Simulation summary

| compound | symmetry | theory | Drude plasma energy ħΩ_p [eV] | vF,rms [×10⁵ m/s] | bulk resistivity × electron mean free path [×10⁻¹⁶ Ω m²] |
|---|---|---|---|---|---|
| Al2IrRh | Fm-3m | r²SCAN | 4.81 | 6.17 | 18.0 |